PBE, for the best-conducting or the mean polarisation predicts that ThSbTe in P4/nmm (wavelength: 633, thickness: 10) has a first plasmon energy Ep (best-conducting or mean polarisation) of 15.27 eV.
r2SCAN+rVV10, for the best-conducting or the mean polarisation predicts that TaHg3ClF5 in Cm has a first plasmon energy Ep (best-conducting or mean polarisation) of 3.96 eV.
PBEsol, for the best-conducting or the mean polarisation predicts that AlMgGe in P4/nmm (wavelength: 250, thickness: 10) (remark: above a zero of ε1 at 1.88 eV that is too damped to count) has a first plasmon energy Ep (best-conducting or mean polarisation) of 14.47 eV.
r2SCAN, for the best-conducting or the mean polarisation predicts that Pb7HgPd4 in P-43m has a first plasmon energy Ep (best-conducting or mean polarisation) of 11.79 eV.
PBEsol, for the best-conducting or the mean polarisation predicts that AlSc2Ge in Fm-3m (wavelength: 250, thickness: 10) has a first plasmon energy Ep (best-conducting or mean polarisation) of 14.86 eV.
r2SCAN, for the best-conducting or the mean polarisation predicts that CaGeB in P-6m2 (remark: above a zero of ε1 at 1.45 eV that is too damped to count) has a first plasmon energy Ep (best-conducting or mean polarisation) of 15.34 eV.
r2SCAN+rVV10, for the best-conducting or the mean polarisation predicts that PbTlTe2F2 in P21/m has a first plasmon energy Ep (best-conducting or mean polarisation) of 2.84 eV.
r2SCAN, for the best-conducting or the mean polarisation predicts that LiMg2Pd3Sb3 in Imm2 has a first plasmon energy Ep (best-conducting or mean polarisation) of 2.45 eV.